Computed values

Crystal & Space group & Theory & High-frequency dielectric constant ε∞ (r2SCAN) \\
\hline
RbSb & P21/c & r2SCAN meta-GGA & 6.93 \\
MgPdTeO₆ & Pnc2 & r2SCAN meta-GGA & 6.88 \\
LiBaAlTe₃ & Cmcm & r2SCAN meta-GGA & 6.35 \\
LiCa₂ZnAsTe₂ & R3m & r2SCAN meta-GGA & 7.66 \\
silver indium tungstate & P2/c & r2SCAN meta-GGA & 4.73 \\
CuAl₃P₂Se₂ & P4̄m2 & r2SCAN meta-GGA & 7.15 \\
Zn2BeSe3 & Cc & r2SCAN meta-GGA & 6.13 \\
orthorhombic CaGe₂O₅ & - & r2SCAN meta-GGA & 3.62 \\
Li₄MgO₃ & R3̄m & r2SCAN meta-GGA & 2.83 \\
ordered Hg₀.₇₅Zn₀.₂₅F & P2₁/c & r2SCAN meta-GGA & 5.81 \\
HgBeO₂ & I4̄2d & r2SCAN meta-GGA & 6.12 \\
Sr₃LaH₉ & Pmma & r2SCAN meta-GGA & 4.35 \\
AsSe₂ & P2₁/c & r2SCAN meta-GGA & 10.43 \\
ordered W₀.₅Mo₀.₅O₃ & Pmn2₁ & r2SCAN meta-GGA & 5.14 \\
Be2Si2C3 & P-4m2 & r2SCAN meta-GGA & 6.58 \\
disilicon dinitride oxide & Cmc2₁ & r2SCAN meta-GGA & 3.19 \\
MgCo2S4 & Fd-3m & r2SCAN meta-GGA & 10.70 \\
Cu5AuGa2Al4O12 & P2/m & r2SCAN meta-GGA & 5.63 \\
Bi2CdS4 & Fd-3m & r2SCAN meta-GGA & 8.79 \\
alpha-strontium aluminate & - & r2SCAN meta-GGA & 2.75 \\
HgIn2GaSnP5 & P21 & r2SCAN meta-GGA & 10.57 \\
ScSeCl & Pmmn & r2SCAN meta-GGA & 5.51 \\
CsK₂VSe₄ & Pnma & r2SCAN meta-GGA & 4.55 \\
GeOsS & P2₁2₁2₁ & r2SCAN meta-GGA & 16.59 \\